{"formula": "a-InGaZnO4 at a low density of 4.75 g/cm³", "case": "In atom (neighbours O at 2.10, 2.14, 2.15, 2.20, 2.24 and 2.42 Å; nearest metal In at 3.15 Å; 2.69 Å from the defect) at interstitial H (charge +1; as a hydroxyl; nearest metals In at 2.6 Å, In at 2.7 Å, Zn at 3.0 Å, Zn at 3.6 Å and Zn at 3.8 Å)", "xc": "r²SCAN", "remark": "such values missed their lab check, which had only other elements; a learned potential made the glass", "¹¹⁵In quadrupolar coupling constant C_Q [MHz]": 240, "electric-field-gradient (EFG) asymmetry η": 0.35}
{"formula": "amorphous InGaO_x (In/Ga = 2/1)", "case": "O atom (neighbours In at 2.17 Å (which has 5 O), In at 2.18 Å (6 O), In at 2.22 Å (5 O), In at 2.29 Å (6 O); 3.82 Å from the defect) at an O vacancy holding one H (charge 0; as H on metal; the missing O was bonded to 2 In and 1 Ga; nearest metals In at 1.9 Å, In at 2.0 Å, Ga at 2.7 Å, In at 3.4 Å and In at 3.6 Å)", "xc": "r²SCAN", "remark": "not checked against measurements; a learned potential made the glass; it may ionize in a larger cell; this form is never the stable one in HSE06", "isotropic component of the ¹⁷O hyperfine tensor [MHz]": -56.9, "¹⁷O hyperfine tensor eigenvalue closest to zero [MHz]": -44.3, "principal value of A(¹⁷O) with the second-largest magnitude [MHz]": -44.8, "oxygen-17 principal hyperfine parameter A of largest magnitude [MHz]": -81.6}
{"formula": "SiCl3CH3* dissociation to SiCl2CH3* + Cl* on Si-terminated PtSi(011) (cell axes ordered b < a < c)", "xc": "optB88-vdW//rev-vdW-DF2", "remark": "the same calculation in rev-vdW-DF2 missed its lab check", "activation energy (Ea) relative to the adsorbed reactant state [eV]": 0.73, "ETS relative to the gas-phase reactant [eV]": 0.20}
{"formula": "otherwise hydrogen-covered silicon (001)-(2×1) surface", "case": "reaction Ga(C2H5)3(g) → Ga(C2H5)2* + C2H5* (dissociative adsorption) at the two atoms of one dimer (bare Si and bare Si), A = 2.36 nm² per surface cell", "xc": "HSE06-D3(BJ)//r²SCAN+rVV10 with a ωB97M-V cluster correction", "remark": "not checked against measurements", "E_ads before reaction (negative = bound) [eV]": -1.04, "reaction energy from separated reactants to product [eV]": -3.25}
{"formula": "amorphous In-Ga-Zn oxide (In:Ga:Zn = 5:1:6)", "case": "O atom (bonded to 4 In; 2.74 Å from the defect) at interstitial H (charge -1; as H on metal; nearest metals Zn at 1.7 Å, In at 2.0 Å, In at 2.8 Å, In at 3.0 Å and Zn at 3.1 Å)", "xc": "HSE06 on r²SCAN geometries", "remark": "such values missed their lab check; a learned potential made the glass; usually not the lowest form at this charge", "¹⁷O C_Q [MHz]": 1.83}
{"formula": "the gas-phase reaction Hf(NMe2)3(NEt2) → HfH(NMe2)3 + EtN=CHMe", "xc": "r²SCAN-D4//PBE0-D3(BJ)", "remark": "not checked against measurements; the saddle lies below the separated products", "single-step enthalpy barrier at 298 K [kJ/mol]": 153.7}
{"formula": "first intermediate in the aqueous cleavage of the Si-O bond of SiF3-OB(OH)2 (a cluster model of borosilicate glass) by OH⁻", "case": "3 further explicit waters, etchant at 1 mol/L, associative path; at this point: adduct", "xc": "B3LYP-D4/C-PCM", "r(Si–O_leaving) [Å]": 1.656}
{"formula": "scission of surface-bound CH3C(CH2)O into surface-bound CH3CO and CH2 on Mo(110)", "xc": "r²SCAN+rVV10//rev-vdW-DF2", "remark": "the same calculation in rev-vdW-DF2 missed its lab check", "activation energy (Ea) relative to the adsorbed reactant state [eV]": 0.72}
{"formula": "the gas-phase dissociative ionization e⁻ + SnF3(NH2) → SnF2(NH2) + F⁺ + 2 e⁻", "xc": "r²SCAN-D4//ωB97X-D3(BJ)", "remark": "not checked against measurements", "thermochemical threshold Eth(0 K) [eV]": 22.04}
{"formula": "polar o-phase HfO2 with Si replacing 6.25% of the cations plane by plane, in adjacent cation planes normal to its b axis", "case": "stress-free Hf30Si2O64 supercell, uniform ferroelectric switching through the tetragonal phase", "xc": "GGA-PBEsol", "remark": "the same calculation in r2SCAN+rVV10 missed its lab check; real films switch at far lower fields", "intrinsic coercive field from max. dE/dP along the path, forward switching [MV/cm]": 8.1, "backward intrinsic coercive field (maximum-slope estimate from the switching path) [MV/cm]": 7.9}
{"formula": "isolated oxygen adatom on the clean (0001) face of alpha-phase Al2O3", "xc": "GGA-PBEsol", "remark": "the same calculation in r2SCAN+rVV10 missed its lab check on barriers", "hopping diffusion barrier E_hop along the lowest-barrier direction [eV]": 1.372}
{"formula": "model SiOCH: methylated a-SiO2, 2.8 Si-CH3 nm⁻², 1.4 OH nm⁻²", "case": "reaction [CHO2]* + Ru(tmm)(CO)3 → [CHO2]Ru(tmm)(CO)2* + CO (Ru(tmm)(CO)3 = tricarbonyl(trimethylenemethane)ruthenium) at a full inhibitor layer of HCOOH (bound by HCOOH + OH* → CHO2* + H2O; 1.4 per nm²), less one molecule per cell,, A = 1.45 nm² per cell", "xc": "rev-vdW-DF2//r²SCAN+rVV10", "remark": "not checked against measurements; from a constrained structure, not a true saddle; one patch of a glass that a learned potential made; the slab may have a lower form", "energy of the transition state with respect to the separated reactants [eV]": 1.45, "surface reaction barrier starting from the adsorbed state [eV]": 1.90}
{"formula": "reaction CH3CH2CH2CH* → CH3CH2CH2C* + H* on Si-terminated ZrSi2(021) (axes c < a < b)", "xc": "optB88-vdW//rev-vdW-DF2", "remark": "not checked against measurements", "energy change of the surface reaction, each species adsorbed on its own [eV]": -0.23}
{"formula": "gas-phase dissociative electron attachment e⁻ + GeH2Me → GeHMe + H⁻", "xc": "ωB97M-V//ωB97X-D3(BJ)", "remark": "not checked against measurements", "thermochemical threshold Eth(0 K) [eV]": 1.54}
{"formula": "HF-mediated Si–O bond scission in the SiO2 model cluster Si(OSiH3)3-OH in water", "case": "associative pathway, 3 additional explicit waters, etchant concentration 1 mol/L", "xc": "ωB97M-V/C-PCM//B3LYP-D4", "remark": "this method missed its lab check; the change with temperature is unreliable", "log10 of the Eyring rate constant per bond (s⁻¹) at 80 °C and 1 M etchant": 1.2}
{"formula": "Cu/Cu(111), single adatom at an A-type step with alternating Cu and Sn edge atoms", "xc": "transition-state theory on RPBE with r²SCAN+rVV10's prefactor", "remark": "the same calculation in r2SCAN+rVV10 missed its lab check on barriers; the adatom is metastable, as it's lower once it enters or rearranges the surface; the added element's arrangement is assumed; only a scale, as the barrier is under 3 kT", "per-path rate constant for adatom hopping on the terrace at 25 °C [s⁻¹]": 1.8e+11, "per-path rate constant for adatom hopping on the terrace at 100 °C [s⁻¹]": 2.9e+11, "per-path rate constant for adatom hopping on the terrace at 250 °C [s⁻¹]": 5.1e+11, "per-path rate constant for adatom hopping on the terrace at 400 °C [s⁻¹]": 6.9e+11}
{"formula": "β-Si3N4", "sg": "P63/m", "case": "Si on N's site next to a vacancy of N, charge -2, on the N site with 3 Si at 1.73 to 1.74 Å", "xc": "r²SCAN", "atoms-in-molecules (AIM) charge of one nitrogen atom 3.8 Å from the defect's center [e]": -2.29, "atoms-in-molecules (AIM) charge of one nitrogen atom 3.9 Å from the defect's center [e]": -2.33, "atoms-in-molecules (AIM) charge of one nitrogen atom 4.1 Å from the defect's center [e]": -2.31, "atoms-in-molecules (AIM) charge of one nitrogen atom 4.4 Å from the defect's center [e]": -2.30}
{"formula": "isolated neutral Li–I diatomic system", "case": "most stable electronic state found, E = 0 for the dissociated atoms", "xc": "scalar-relativistic PBE0", "remark": "not checked against measurements", "interatomic potential at 1.4 Å [eV]": 7.582, "interatomic potential at 1.5 Å [eV]": 4.149, "interatomic potential at 1.6 Å [eV]": 1.627, "interatomic potential at 1.8 Å [eV]": -1.484, "interatomic potential at 2 Å [eV]": -2.975}
{"formula": "HF-treated bixbyite Y2O3(111) (bare before treatment, 3.1 HF/nm² adsorbed)", "case": "removal of one surface atom as H2O(g), surface area of 1.94 nm² per cell", "xc": "RPBE//r²SCAN+rVV10", "remark": "not checked against measurements; an upper bound", "removal energy at the easiest site found, with any ligands taken from the surface [eV]": 0.84}
{"formula": "m-HfO2", "case": "H-Si pair (H(i)–Si(Hf)), charge +1, C1 symmetry, local vibrational mode: the highest of 6, mainly a stretch of O-H", "xc": "r²SCAN", "remark": "rough, as the stretch pulls hard on its neighbours", "wave number within the harmonic approximation [cm^-1]": 3278, "harmonic vibrational frequency of the deuterated defect (H → D) [cm^-1]": 2390, "ω_harm (¹⁶O→¹⁸O, one O at 0.99 Å from defect H) [cm^-1]": 3267}
{"formula": "free-standing wurtzite (P6_3mc) AlN(10-10) slab with 6 cation layers", "case": "cell: 2×1, cell area: 31 Å², HCl uptake: 2 per face per cell", "xc": "PBEsol on r²SCAN+rVV10 geometries", "remark": "not checked against measurements", "surface formation energy (mean of both faces, relative to the crystal and free HCl at 0 K) [J m⁻²]": -0.8, "energy relative to bulk wurtzite (P63mc) and isolated HCl at 0 K [meV per cation]": -121.2, "energy of adsorption on the initially bare film, per HCl (negative when energetically favoured) [eV]": -2.992}
{"formula": "dissociative ionization of gaseous LiCl by electron impact to give Li + Cl⁺ + 2 e⁻", "xc": "B2GP-PLYP-D3(BJ)//ωB97X-D3(BJ)", "remark": "not checked against measurements", "thermochemical threshold Eth(0 K) [eV]": 17.58}
{"formula": "O3 adsorbed on Ru(0001) precovered with 1.9 acac per nm²", "case": "1.59 nm² cell, acac: acetylacetonate", "xc": "rev-vdW-DF2", "remark": "this method missed its lab check on clean surfaces; includes a transfer of charge that depends on the cell, and is probably overstated; an adsorbed state may be short-lived; only a state on top of the layer, and a chemisorbed one may have been missed; it may split as it lands", "binding energy to the surface (negative if bound) [eV]": -0.62}
{"formula": "gas-phase EI fragmentation pathway Ru(OH)3 + e⁻ → [Ru(OH)2]⁺ + OH + 2e⁻", "xc": "r²SCAN-D4//ωB97X-D3(BJ)", "remark": "not checked against measurements; a ground state's spin is unsure", "thermochemical threshold Eth(0 K) [eV]": 11.63}